{"formula": "amorphous SiO2 surface with an OH density of 4.1 nm⁻²", "case": "reaction MoF6 → MoF5* + F* at a full inhibitor layer of ethanol (bound by EtOH + OH* → C2H5O* + H2O; 3.4 per nm²), less one molecule per cell,, 1.45 nm² supercell, gas pressure 10 Pa", "xc": "transition-state theory on rev-vdW-DF2//r²SCAN+rVV10", "remark": "not checked against measurements; one patch of a glass that a learned potential made; the slab has a lower form; with estimated vibrations", "decadic logarithm of the rate coefficient in s⁻¹ for reaction out of the adsorbed state at 400 °C": 3.7}